Calculated properties

DFT (PBE) run on rhombohedral NbNaO3 (R3c), (11-20) face, 10.8 Å thin film finished: ionisation energy = 6.62 eV
DFT (PBE) run on B20 CoGe, (001) face, 9.3 Å thin film finished: ⟨d_NN⟩ = 2.368 Å, z_max − z_min of the slab's atomic positions = 7.876 Å, shortest interatomic distance = 2.326 Å
r2SCAN meta-GGA run on rock-salt CdS, Au substitutional on Cd, substitution level 1/16 (remark: doubtful: the moment doesn't fit the electron count, so bands are partly filled on this k-mesh) finished: total magnetic moment per cell = 0.852 Bohr magnetons, maximum spin magnetic moment on a single atom = 0.245 Bohr magnetons
r2SCAN meta-GGA run on alpha-PbO2-type TiO2, (010) face, 8.4 Å thin film finished: electron affinity = 4.47 eV; vs measured: TiO2 (rutile, P42/mnm): electron affinity 3.9 eV (approximate)
DFT (PBE) run on cubic AlP, (110) face, 7.8 Å thin film finished: E_surf = 0.88 J m⁻²
PBE+D3(BJ) run on zeta′-SnAu5, Cd substitutional on Sn, substitution level 1/4 (remark: doubtful) finished: near-Fermi-level density of states (DOS, window half-width ≈ 0.4 eV) = 0.315 states/eV per atom
DFT (PBEsol) run on intermetallic Al2Cu (P2/m), Zn substitutional on Al (next to 8 Al and 4 Cu), substitution level 1/24 finished: near-Fermi-level density of states (DOS, window half-width ≈ 0.4 eV) = 0.315 states/eV per atom
DFT (PBE) run on calcium cadmium fluoride CaCdF4 (P4/mmm), Na substitutional on Cd, substitution level 1/4 finished: energy of substitution = 1.34 eV
DFT (PBE) run on PbGe2C (P-6m2), (11-20) face, 5.9 Å thin film finished: work function φ = 4.05 eV
optB88-vdW run on WSeTe (Pm), neutral W interstitial, 24-atom cell, chemical potentials of the pure elements (remark: doubtful: it includes the strain energy of another functional's geometry) finished: defect formation energy = 5.19 eV
DFT (PBEsol) run on BiSbSTe2, isolated sheet (remark: doubtful) finished: ionisation energy = 5.95 eV
DFT (PBE) run on C15 ScAl2 (Fd-3m), Zr substituting for Sc, 1 in 8 finished: near-Fermi-level density of states (DOS, window half-width ≈ 0.4 eV) = 0.514 states/eV per atom
DFT (PBEsol) run on aluminum tantalum oxide AlTaO4 (C2/m), N substitutional on O (site 1 of 4), substitution level 1/24 finished: lattice constant a = 12.17 Å, length of lattice vector b = 3.801 Å, lattice constant c = 6.444 Å, avg. dopant–NN distance (3 neighbors) = 1.994 Å, volumetric strain based on volume per atom = 0.552 %
DFT (PBEsol) run on TaIrSi (Pnma), Au substituting for Ir, 1 in 8 finished: energy of substitution = 2.05 eV
PET-OMAD-S (machine-learned potential) run on InCuSTe (R3m) finished: B_0 = 56 GPa
DFT (PBE) run on TiSiO4 (Cmmm), (100) surface, 15.6 Å film finished: ionisation energy = 7.50 eV
DFT-LDA run on intermetallic NiPt, (100)-oriented slab, ~9 Å thick ({111} of the parent cubic lattice) finished: work function φ = 5.83 eV
RPBE run on HfSiTe (P4/nmm), (100) face, 9.1 Å thin film finished: near-Fermi-level density of states (DOS, window half-width ≈ 0.2 eV) = 0.547 states/eV per atom
DFT (PBE) run on ε-SnAg3, (100) face, 9.8 Å thin film finished: ⟨d_NN⟩ = 2.965 Å, z_max − z_min of the slab's atomic positions = 7.422 Å, shortest interatomic distance = 2.948 Å
r2SCAN+D3(BJ) run on W2GeSi3 (Amm2), neutral missing Ge atom, supercell of 36 atoms finished: near-Fermi-level density of states (DOS, window half-width ≈ 0.4 eV) = 0.275 states/eV per atom
rSCAN run on 2H-AlN, (10-10) face, 10.8 Å thin film finished: ionisation energy = 5.93 eV; vs measured: AlN (P63mc): ionisation energy 9.5 eV (air-exposed epitaxial film, unchanged after sputter and anneal, synchrotron ARUPS)
PBE+D3(BJ) run on molybdenum rhenium selenide MoReSe4 (Pmma), isolated sheet, 2L finished: work function φ = 4.20 eV
DFT-LDA run on Ga3P3H2 (R3m), isolated sheet, layer number N = 1 finished: computed direct band gap = 1.249 eV
DFT (PBE) run on Si12ON15 (Pm) (remark: doubtful) finished: maximum spin magnetic moment on a single atom = 0.007 Bohr magnetons
DFT (PBEsol) run on Zn2SSe (P3m1), with +3% equibiaxial strain applied parallel to (0001) finished: lattice constant a = 3.997 Å, lattice constant c = 6.265 Å
DFT (PBE) run on lithium zinc silicide Li2ZnSi3 (Cm), neutral missing Li atom (10-fold site), supercell of 24 atoms finished: mean radial shift ⟨Δr⟩ of the defect's first neighbours (negative if inward) = -0.040 Å, greatest distance moved by any host atom = 0.119 Å
DFT (PBE) run on Sn2GeSiO8 (Pmmm), neutral missing O atom (next to 1 Si), 24-atom cell, chemical potentials of the pure elements finished: defect formation energy = 3.09 eV
revTPSS run on GeSi2C2Sn (P3m1), neutral missing Sn atom, 24-atom cell, chemical potentials of the pure elements (remark: doubtful: it includes the strain energy of another functional's geometry) finished: defect formation energy = 3.63 eV
DFT (PBE) run on magnesium zinc oxide MgZnO2 (P3m1) finished: formation enthalpy = -2.03 eV/atom
DFT (PBEsol) run on zircon-type LuPO4 (I41/amd), (110) surface, 7.2 Å film finished: electron affinity = 2.96 eV
DFT-LDA run on Ta2AsP (Imm2), (010) surface, 5.0 Å film finished: near-Fermi-level density of states (DOS, window half-width ≈ 0.2 eV) = 0.902 states/eV per atom
r2SCAN meta-GGA run on hafnium tantalum niobium nitride HfTaNb4N6 (Pm), neutral missing N atom (next to 5 Nb and 1 Ta), 24-atom cell, chemical potentials of the pure elements finished: defect formation energy = 2.97 eV